Simulation summary

compound & space group & case & theory & remark & result \\
\hline
Pt2AuCu & P63/mmc & (11-20) surface, 4.1 Å film & PET-MAD-S 1.6 (machine-learned potential) & - & surface energy per unit area 1.8 J m⁻² \\
Mg$_2$Rh$_3$In & P4/mmm & - & rev-vdW-DF2 & - & near-Fermi-level density of states (DOS, window half-width ≈ 0.2 eV) 0.443 states/eV per atom \\
ordered Zr$_{0.5}$Ti$_{0.5}$AsTe & Imm2 & V$_{\mathrm{Ti}}^{0}$, 30-atom cell, from the pure elements & LDA & doubtful: it includes the strain energy of another functional's geometry & defect formation energy 4.2 eV \\
ordered PbSe$_{0.6}$Te$_{0.4}$(010) surface & Immm & 9.4 Å film & PBEsol & - & surface energy per unit area 0.3 J m⁻² \\
ScHfIrRh & F$\bar{4}$3m & Ru$_{\mathrm{Rh}}$, 1 in 8 & HSEsol & - & near-Fermi-level density of states (DOS, window half-width ≈ 0.4 eV) 0.498 states/eV per atom \\
AuNiSb(110) surface & F$\bar{4}$3m & 6.4 Å film & MACE-MPA-0 (machine-learned potential) & - & surface energy per unit area 0.7 J m⁻² \\
InAlPSb & P3m1 & (11-20) surface, 6.3 Å film & HISS & - & calculated direct gap E$_g$,dir 1.401 eV \\
Au$_7$AgSn$_2$Sb$_2$ & C2/m & V$_{\mathrm{Au}}^{0}$ (12-fold site), 24-atom cell, from the pure elements & PET-OMAD-S (machine-learned potential) & - & defect formation energy 0.9 eV \\
TiMo2RuN4 & P-3m1 & (11-20) surface, 7.1 Å film & PBEsol & doubtful: the average over energy may be far from the value at the Fermi level itself, and can even change the other way & near-Fermi-level density of states (DOS, window half-width ≈ 0.2 eV) 0.655 states/eV per atom \\
HgPH$_3$ & P2$_1$/m & - & rVV10 & - & cell volume per atom 18 Å³ per atom \\
BaZnAl$_2$(11$\bar{2}$0) surface & R$\bar{3}$m & 6.5 Å film & HSE06 & doubtful: it includes the strain energy of another functional's geometry & surface energy per unit area 0.6 J m⁻² \\
indium phosphate(100) surface & I$\bar{4}$ & 7.8 Å film & LDA & - & calculated direct gap E$_g$,dir 3.318 eV \\